Task: estimate the scattering in proportion to the density of states in r2SCAN with spin-orbit coupling result for CsSn in P42/nmc (temperature: 300, doping: 20).
Answer: n-type Seebeck coefficient S (n = 10²⁰ cm⁻³, T = 300 K, scattering rate ∝ DOS) -133 μV/K and p-type Seebeck coefficient S (10²⁰ cm⁻³, 300 K, DOS-proportional scattering) 208 μV/K

Q: What does scattering in proportion to the density of states in r2SCAN with spin-orbit coupling give for SrSn2Sb2 in R-3m (temperature: 300, doping: 20)?
A: The n-type Seebeck coefficient S (n = 10²⁰ cm⁻³, T = 300 K, scattering rate ∝ DOS) is -50 μV/K and the p-type Seebeck coefficient S (10²⁰ cm⁻³, 300 K, DOS-proportional scattering) is 18 μV/K.